{"compound": "VLiNaKTe₄", "space_group": "No. 82", "method": "r2SCAN meta-GGA", "energy of formation [eV per atom]": -0.77}
{"compound": "Ga₂AlP₂Bi", "space_group": "No. 119", "method": "mBJ", "mean electron mass [electron masses]": 0.11}
{"compound": "V6Mo3MnCr2", "space_group": "Cmmm", "method": "r2SCAN meta-GGA", "calculated band gap [eV]": 0.00}
{"compound": "ZnHg₄S₄Te", "space_group": "No. 44", "method": "HSE06 hybrid DFT", "volume [Å³ per atom]": 26.3}